chlorinated (-111) face of monoclinic-phase HfO2 with 2.3 singly coordinated and 6.9 bridging Cl ligands per nm², reaction Cl* + MoF6 → F* + MoF5Cl, 1.31 nm² surface unit cell by r2SCAN+rVV10 (remark: not checked against measurements; includes the strain of a crowded layer) => adsorbed-product state energy with respect to the isolated reactants -0.37 eV, net reaction energy with reactants and products at infinite separation 0.02 eV, desorption energy of the gaseous by-product 0.39 eV